* Li2ZnOSe (P4/mmm), Pb(Li) defect, sublattice concentration 1/16: GGA-PBE lattice parameter c 4.106 angstrom, doped-site bond distance d_avg, averaged over the 2 nearest neighbours 2.434 angstrom, relative change in volume per atom 7.425 %